[PBE] GaAl5N6 [P3m1], C substituting for N (site 5 of 6), 5.56% C: calculated maximum gap around the Fermi energy = 2.974 eV, calculated electronic gap between occupied and empty levels = 0.000 eV
[PBEsol] ordered In₀.₅GaAl₀.₅O₃ [Cm], neutral vacant O site (VO) (next to 2 Al, 1 Ga and 1 In), relative to the pure elements, supercell of 30 atoms: defect formation enthalpy ΔHf = 4.4 eV
[PBE] Li₂HfMoO₆ [R3], substitutional Nb impurity at the Mo site (NbMo), 1 of 4 replaced: lattice parameter along the a axis = 5.211 Å, c = 14.01 Å, mean dopant-site bond length (CN = 6) = 2.000 Å, relative change in mean atomic volume = 0.826 %
[HSE03] columbite TiO₂, (100) slab, 9.2 Å slab: conduction band minimum below the vacuum level = 5.1 eV [measured: TiO2 (phase not stated): electron affinity = 4 eV]
[PET-OMAD-S (machine-learned potential)] Na₆SbBi [P6̄m2], neutral interstitial Na (Naᵢ), relative to the pure elements, supercell of 24 atoms: defect formation enthalpy ΔHf = 0.1 eV
[PBEsol] In3AlP2As2 [Cm], (010) surface, 10.4 Å film: nearest-neighbor distance averaged over all atoms = 2.473 Å, slab thickness between the outermost nuclei = 9.070 Å, shortest nearest-neighbor distance = 2.332 Å
[r²SCAN] VSi₂ [P3₁12]: lattice parameter along the a axis = 4.530 Å, c = 6.325 Å
[PBE] LuNbO₄ [P2/c]: mh* (harmonic average over directions) = 1.691 m0